* NaYSiO4 (Pnma), (110) surface: r²SCAN γ_surf 1.14 J m-2
* As15Te2S16Br15 (P1), (102) surface: r2SCAN+rVV10 (remark: may be polar) γ_surf 0.33 J m-2
* (0001) V2W4B2C5 surface (P-6m2, no. 187): r²SCAN γ_surf 3.63 J m-2
* LiBiO3 (lithium bismuthate) (C2/m, no. 12), (001) slab: r²SCAN γ_surf 0.24 J m-2
* (101) Ag20Bi3RhF32 surface (I-42m, no. 121): r²SCAN (remark: perhaps lowered by a distortion) γ_surf 0.34 J m-2
* (0001) Dy7O9F3 surface (R3, no. 146): r²SCAN γ_surf 1.00 J m-2
* (001) MgIn2GeN4 surface (I-42m, no. 121): r²SCAN (remark: may be polar) γ_surf 2.35 J m-2
* Hf2TaW3 (P63/mmc), (21-30) surface: r²SCAN γ_surf 3.09 J m-2
* DyOF (dysprosium oxide fluoride) (P4/nmm, no. 129), (101) slab: r²SCAN γ_surf 0.86 J m-2
* (11-22) CaNi4B surface (P6/mmm, no. 191), spin-restricted: GGA-PBEsol γ_surf 1.95 J m-2
* (001) Li3B13N14 surface (Pm, no. 6): r2SCAN+rVV10 γ_surf 0.36 J m-2
* (02-21) In2(CN2)3 surface (R-3c, no. 167): r²SCAN γ_surf 0.63 J m-2
* (111) BeGaSiN3 surface (C222, no. 21): r²SCAN (remark: may be polar) γ_surf 2.77 J m-2
* (100) ordered In0.5Ga0.5AlO3 surface (C2/c, no. 15): r²SCAN γ_surf 0.62 J m-2
* Al2Te3 (aluminium telluride) (Cc, no. 9), (010) slab: r2SCAN+rVV10 γ_surf 0.44 J m-2
* (110) HfNbO3N surface (P21, no. 4): r²SCAN γ_surf 1.56 J m-2